compound, space group, case, functional, remark, formation energy [eV per atom]
In5GaP5Sb, #25, -, HSE06, doubtful: it includes the strain energy of another functional's geometry, -0.3
Hf3SnO8, P-4m2, -, r2SCAN, -, -3.3
Cr2AsTe6, #162, -, SCAN+rVV10, doubtful: it includes the strain energy of another functional's geometry, -0.2
Cs4RbKSb2, #187, -, LDA, -, -0.6
Li2CdIn, F-43m, -, LDA, -, -0.4
Hf5In4Al, #123, -, r2SCAN, -, -0.3
AgNaIn2Se4, #121, -, OFR2, -, -0.6
ScSi2, #63, -, GAM, doubtful: it relaxed to a cell whose proportions differ from the given one's by over 8%, -0.7
Cd7BeS6Se2, #156, -, TPSS, doubtful: it includes the strain energy of another functional's geometry, -0.6
TiPt5P, P4/mmm, -, MS2, doubtful: it includes the strain energy of another functional's geometry, -0.7
Ca4ZnSe5, #166, -, MACE-MPA-0 (machine-learned potential), -, -1.7
Fe4Ni2GaPb, #115, -, r2SCAN, doubtful: it includes the strain energy of another functional's geometry, 0.1
Nb2Fe3, #139, -, r2SCAN, -, 0.0
Ba2NiN2, I4/mmm, -, PBEsol, -, -0.5
Hf2Al2C3, #12, -, PBEsol, -, -0.4
Ti3MoAl2, Cmmm, -, PET-MAD-S 1.6 (machine-learned potential), -, -0.4
Pb3SnHgTe5, #160, -, PET-OMat-S (machine-learned potential), -, -0.3
RbK2P, #123, P4/mmm order with 67% unlike pairs, r2SCAN, -, -0.1
Pd4Au5, #139, -, r2SCAN, doubtful: it includes the strain energy of another functional's geometry, -0.1
Hf2FeSi2, #12, -, r2SCAN, doubtful: it includes the strain energy of another functional's geometry, -0.7
ScTlSe2, #166, -, PET-OMat-S (machine-learned potential), -, -1.3
LaCrCl2F4, #139, spins ferromagnetic, HSE06, doubtful: it includes the strain energy of another functional's geometry, -3.1
WCu5, #189, -, PET-OMat-S (machine-learned potential), -, 0.3
NbMoIr2Co4, #65, -, SevenNet-l3i5 (machine-learned potential), -, -0.2